Calculated properties

H/Ge(111) at a coverage of one H on every top-layer Ge atom, etch step (*Ge)GeH3 + HF(g) → *GeH + GeH3F(g) (HF breaking the last Ge-Ge back bond), in-plane cell area of 1.25 nm²
functional: rev-vdW-DF2//r2SCAN+rVV10
remark: r2SCAN+rVV10 missed its lab check on barriers
energy barrier from the adsorbed reactants to the transition state: 1.64 eV
ΔE‡ measured from the separated reactants: 1.47 eV
energy barrier for the back reaction from the adsorbed product complex: 1.49 eV

α-cristobalite SiO2(101) at a single-silanol coverage of 4.9 groups/nm², etch step (*O)3SiF + H2O(g) → (*O)2SiF(OH) + *OH (H2O breaking the Si-O back bond; biaxially strained by +2%), in-plane cell area of 1.70 nm²
functional: HSE06-D3(BJ)//r2SCAN+rVV10 with a ωB97M-V cluster correction
remark: r2SCAN+rVV10 missed its lab check on barriers; a higher saddle may lie on the way
energy barrier from the adsorbed reactants to the transition state: 1.76 eV
ΔE‡ measured from the separated reactants: 1.09 eV
back-reaction barrier: 0.77 eV

Si(111):Cl with one Cl per top Si, etch step (*Si)3SiCl + Br(g) → (*Si)2SiBrCl + *Si• (Br• breaking the Si-Si back bond), cell area 1.15 nm²
functional: r2SCAN+rVV10
remark: this method missed its lab check on barriers; semilocal DFT tends to lower or remove radicals' barriers
intrinsic activation energy (relative to the adsorbed reactant): 0.98 eV
transition-state energy relative to the final state, E_TS − E_FS: 0.41 eV

amorphous Si3N4 terminated with 4.3 F atoms and 4.3 NH groups per nm², etch step (*N)SiF3 + HF(g) + H2O(g) → *NH + H2O(g) + SiF4(g) (HF breaking the last Si-N back bond, with H2O as the proton's relay; once the site has reacted with 2 HF), at the silicon atom originally bound to fluorine at 1.57, 1.57 and 1.58 Å and to nitrogen at 1.68 Å, with the 1.68 Å bond being cleaved, 1.16 nm² slab model
functional: HSE06-D3(BJ)//r2SCAN+rVV10
remark: r2SCAN+rVV10 missed its lab check on barriers; a higher saddle may lie on the way; its edge-sharing tetrahedra may be unusually reactive; one patch of a glass that a learned potential made; one site of one small amorphous model; the reference surface relaxed to a lower form; the surface is metastable, as it has a lower form
energy barrier from the adsorbed reactants to the transition state: 1.13 eV
ΔE‡ measured from the separated reactants: 0.08 eV
energy barrier for the back reaction from the adsorbed product complex: 1.58 eV
max(E_later − E_earlier) over all pairs of states on the reaction pathway, desorption included: 1.24 eV

otherwise clean Si0.5Ge0.5(001)(2×1) of an unrelaxed epilayer lattice-locked to silicon, −2.0% biaxial strain, reaction SH* → S* + H* (decomposition of an adsorbed fragment; the group's H moves to a surface Si atom that is two bonds from its site) at the two atoms of one dimer (Si-SH and Si-H), surface supercell of 2.36 nm²
functional: HSE06-D3(BJ)//r2SCAN+rVV10
remark: r2SCAN+rVV10 missed its lab check on barriers; one random arrangement of the alloy; the reference surface relaxed to a lower form
reaction barrier: 0.81 eV
reverse barrier height E_b,rev: 0.47 eV